DFT results

1. InGaZnO₄ (R3m, rhombohedral), Hg atom occupying a Ga lattice site, 1 in 4: PBE0 computed highest occupied to lowest unoccupied eigenvalue gap 1.722 eV, largest local magnetic moment (spin contribution) 0.284 Bohr magnetons
2. InGaS2 (P-3m1): PBE+D3(BJ) computed band gap E_g 1.00 eV
3. ordered Pd₂Ge₀.₅Si₀.₅ (P6̄, hexagonal), Zn atom occupying a Ge lattice site (site 3 of 3), 1 in 6: r²SCAN density of states N(E) averaged over approximately E_F ± 0.4 eV 0.274 states/eV per atom
4. (1 0 0)-oriented TiIrO₄ surface (Cmmm, orthorhombic), 6.4 Å film: r2SCAN+D3(BJ)-ATM WF 5.81 eV
5. ordered Zn₀.₂₅Hg₀.₇₅S (P4̄3m, cubic): PET-OMat-S (machine-learned potential) V/N 25.1 Å^3/atom
6. BaTeO₃ (P2₁/m, monoclinic): WC ΔH_f -2.00 eV/atom
7. (112̄0)-oriented ilmenite-type ZnTiO₃ surface (R3̄, rhombohedral), 10.1 Å film: GGA-PBEsol average distance from each atom to its closest neighbor 1.877 Å, film thickness t from the outermost nuclear positions 9.547 Å, shortest interatomic distance d_min 1.745 Å
8. rock-salt GeC (Fm-3m): GGA-PBEsol V/N 10.2 Å^3/atom